orthorhombic germanium selenide, N substitutional on Se by HSE06 hybrid DFT (remark: a charge may not be stable; not checked against measurements) => most positive thermodynamically stable charge state 1 e
3R-molybdenum disulfide [R3m], Co in an interstitial position by DD-RSH-CAM (remark: a lower state may be missing; a further charge may be stable; this method missed its lab check) => most positive thermodynamically stable charge state 2 e, minimum stable charge q_min 0.00 e
ZrO2 [Pca21], Sc on Zr's site by r2SCAN with HSE06 band edges (remark: a further charge may be stable; this method missed its lab check) => most positive thermodynamically stable charge state 1 e, minimum stable charge q_min -1 e
Al7InN8 [Cm], W substitutional on In, ordered phase of the alloy by r2SCAN with HSE06 band edges => most positive thermodynamically stable charge state 3 e
rock salt magnesium oxide, N in an interstitial position by DD-RSH-CAM (remark: a lower state may be missing; a further charge may be stable; the carriers may be the host's own; a charge may not be stable; this method missed its lab check) => most positive thermodynamically stable charge state 3 e
hafnium silicate [I41/amd], In substitutional on Hf by r2SCAN with HSE06 band edges (remark: a further charge may be stable; this method missed its lab check) => most positive thermodynamically stable charge state 0.00 e, minimum stable charge q_min -1 e
gallium antimonide-I, C substitutional on Sb by r2SCAN+rVV10 with HSE06 band edges (remark: this method missed its lab check) => most positive thermodynamically stable charge state 0.00 e, minimum stable charge q_min -1 e
h-boron nitride, F substitutional on N by HSE06 hybrid DFT => most positive thermodynamically stable charge state 2 e, minimum stable charge q_min -1 e
1T-hafnium disulfide [P-3m1], Al in an interstitial position by DD-RSH-CAM (remark: a further charge may be stable; a lower state may be missing; this method missed its lab check) => most positive thermodynamically stable charge state 3 e, minimum stable charge q_min 0.00 e
zinc-blende CdS [F-43m], Cr on Cd's site by HSE06 hybrid DFT (remark: a charge may not be stable; this method missed its lab check) => most positive thermodynamically stable charge state 2 e
beta-silicon nitride, Pt substitutional on Si by DD-RSH-CAM (remark: a charge may not be stable; the carriers may be the host's own) => most positive thermodynamically stable charge state 2 e
alpha-niobium dioxide, Br substitutional on O, occupying 16f with 3 Nb neighbours at an average 2.04 Å by HSE06 hybrid DFT (remark: a lower state may be missing; a further charge may be stable; this method missed its lab check) => most positive thermodynamically stable charge state 1 e, minimum stable charge q_min 0.00 e
cubic strontium titanate [Pm-3m], Fe substitutional on Sr by HSE06 hybrid DFT (remark: this method missed its lab check) => most positive thermodynamically stable charge state 2 e, minimum stable charge q_min 0.00 e
AlIn3As4 [P-43m], Mo substitutional on In, ordered phase of the alloy by HSE06 hybrid DFT => most positive thermodynamically stable charge state 1 e, minimum stable charge q_min 0.00 e
GeSi3 [P-4m2], Ag on Si's site, an ordered alloy, on the 2g site with 2 Si + 2 Ge neighbours at a mean 2.38 Å by r2SCAN with HSE06 band edges (remark: a further charge may be stable; this method missed its lab check) => most positive thermodynamically stable charge state 0.00 e, minimum stable charge q_min -1 e
4H-silicon carbide, Ni substitutional on Si, lattice site of multiplicity 2 and Wyckoff letter b, bonded to 4 C, bond lengths averaging 1.89 Å by HSE06 hybrid DFT (remark: this method missed its lab check) => most positive thermodynamically stable charge state 1 e, minimum stable charge q_min -2 e